wurtzite GaN (P63mc), Mn on Ga's site next to Sc on Ga's site, charge +2, spin 1, about Cs symmetry, nucleus: Mn with 4 N at 1.78 to 1.81 Å, part of the defect and with the most spin by r²SCAN on HSE06 geometries (remark: transition-metal guests' couplings missed their lab check; the orbital term is left out, and may be large) → ⁵⁵Mn isotropic hyperfine coupling constant -57.6 MHz, A_aniso(⁵⁵Mn) (A∥ = A_iso + 2A_aniso) -5.68 MHz
amorphous GaZnO_x (Ga/Zn = 5/1), O atom (bonded to 3 Ga; 3.18 Å from the defect) at an O vacancy (charge 0; the missing O was bonded to 3 Ga; nearest metals Ga at 1.6 Å, Ga at 1.7 Å, Ga at 2.1 Å, Zn at 2.8 Å and Ga at 3.0 Å) by DFT (r2SCAN) (remark: not checked against measurements; a learned potential made the glass; with the core hole its sign may differ) → initial-state contribution to the O 1s binding energy shift from the average over O atoms in the defect-free film -0.50 eV, defect-induced initial-state shift in the O 1s binding energy of the same atom -0.01 eV
W/o-Hf0.5Zr0.5O2/W stack in short circuit ((001)-oriented Pca2_1 film, (110)-oriented metal), 8 cation planes thick, ordered alloy, bcc W strained to fit the film, abrupt single-domain model, polarization counted from cubic fluorite, with Ru in place of the metal of the electrode's first plane at its top interface, polarized away from the top interface, planes counted from the interface that the polarization points away from by r²SCAN+rVV10 (remark: not checked against measurements) → out-of-plane polar offset Δz(cation–anion) at cation plane 2 0.28 Å, out-of-plane polar offset Δz(cation–anion) at cation plane 3 0.29 Å, out-of-plane polar offset Δz(cation–anion) at cation plane 4 0.29 Å, out-of-plane polar offset Δz(cation–anion) at cation plane 5 0.30 Å, out-of-plane polar offset Δz(cation–anion) at cation plane 6 0.30 Å, out-of-plane polar offset Δz(cation–anion) at cation plane 7 0.30 Å
uncoated ZrN(100) substrate, ordered monolayer of the carboxylic acid C11H5F17O2 (R-COOH → RCOO* + ½ H2, R = 1H,1H,2H,2H-perfluorodecyl), 2.73 molecules/nm², 2 per cell by optB88-vdW on rev-vdW-DF2 geometries (remark: not checked against measurements; noisy by about 0.05 eV) → Φ_bare 2.71 eV
first transition state of Si-Ge bond breaking in the wet etching of SiGe by aqueous HF2⁻ (cluster model SiH2(GeH3)-GeH3), no further explicit waters, etchant at 1 mol/L, associative path; at this point: Si-F forms by B3LYP-D4/C-PCM → Si–Ge(leaving group) distance 2.594 Å, modulus of the imaginary frequency ω_i 151 cm-1, bond-forming Si–F distance 1.772 Å, angle between the forming bond and the leaving-group bond 178 °
SF6 on the bare In0.5Ga0.5As(110) surface, molecular adsorbate, areal density 0.69 nm⁻² by RPBE-D3//r²SCAN+rVV10 (remark: the same calculation in r2SCAN+rVV10 missed its lab check; the alloy is an ordered stand-in; at best metastable, as a reacted form is lower in r2SCAN+rVV10) → adsorbate binding energy E_b (more negative = stronger binding) -0.19 eV
fluorine outdiffusion at the molybdenum (111) surface, 1.9 F atoms/nm², from the most stable subsurface site within 2.15 Å of the surface to the most stable surface site by rev-vdW-DF2 + harmonic transition-state theory (remark: not checked against measurements) → lg(k/s⁻¹) at 200 °C 4.1, lg(k/s⁻¹) at 300 °C 5.6, lg(k/s⁻¹) at 400 °C 6.6
aqueous cleavage of the Ge-Ge bond of Ge(OH)2-Ge on an edge of a ten-atom cage cut from germanium and capped with H, as on a (100) face (a cluster model of germanium) by HF2⁻, 3 extra explicit H2O, [etchant] = 1 M, associative pathway by PBE0-D3(BJ)/SMD//B3LYP-D4 (remark: this method missed its lab check) → Gibbs free energy of the product complex relative to the separated reactants at 25 °C 36.4 kJ mol⁻¹